Simulation summary

- sodium hexatitanate (No. 12): r2SCAN+rVV10 elastic shear modulus 42 GPa, Young's modulus 114 GPa
- O1 Zn2 Zr4 (No. 227), (100) slab: r2SCAN work function Φ 3.77 eV
- Mg6MnS8 (Fm-3m): HSE06 maximum phonon frequency ω_max at Γ (HSE06, no NAC) 374 cm⁻¹, band strength A of the most intense infrared absorption with the HSE06 hybrid functional 6214 km/mol per formula unit, summed intensity of all IR-active modes per unit volume with the HSE06 hybrid functional 26.57 km/mol per Å³, HSE06 IR intensity ratio I_max/ΣI 85 %, HSE06 frequency of the most intense IR mode 265 cm⁻¹
- β-gallium oxyhydroxide: AMSET without the carriers' screening of phonons (r2SCAN's bands fitted to HSE06's, with spin-orbit coupling) AMSET-calculated hole mobility μ_h at 600 K 1 cm2/V·s, peak thermoelectric power factor (PF) for holes calculated with AMSET at 600 K 3.0 μW/(cm K²), AMSET thermopower at 600 K for 10¹⁹ cm⁻³ hole doping 570 uV/K, figure of merit zT at 600 K and optimal hole doping, using an assumed value of κ_l 0.17, AMSET hole mobility along the second-best axis at 600 K 0.0 cm2/V·s, inverse hole lifetime due to polar phonons in the impurity-free crystal at 600 K 620.2 per ps